Computed values

When Cl_i defect in amorphous Ga-Zn oxide, cation ratio Ga:Zn = 1:1 (site-averaged) is calculated with DD-PBE0 + transition-state theory with r2SCAN prefactors (remark: a learned potential made the glass; not checked against measurements; a lower hop is often missed; one hop doesn't show how mobile it is), the log10 ν for the lowest-barrier Cl move to another site, ν in s⁻¹, q = -1, at 100 °C is -5.5, the log10 ν for the lowest-barrier Cl move to another site, ν in s⁻¹, q = -1, at 250 °C is -0.3 and the log10 ν for the lowest-barrier Cl move to another site, ν in s⁻¹, q = -1, at 400 °C is 2.6.
When polar orthorhombic Hf0.25Zr0.75O2 (space group 29) with cation-site Ga at 12.5% and compensating O vacancies on 3.12% of the O sublattice (zero external stress, random alloy modelled by one Zr21Hf7Ga4O62 SQS) is calculated with HSE06 (remark: not checked against measurements; the polar phase is strongly distorted), the orientationally averaged ε∞ is 4.46.